Calculated properties

| crystal | case | theory | remark | E − E(AbbA BccB), or H − H(AbbA BccB) [meV per unit cell] |
|---|---|---|---|---|
| GaSe homobilayer, both layers in the same orientation, stacked AbbA AbbA | under a vertical pressure of 4 GPa, sites lettered from the bottom, anions in capitals | HSE06-D3(BJ) on r2SCAN+rVV10 geometries | not checked against measurements; sensitive to the layer spacing, which this method didn't relax | 298.18 |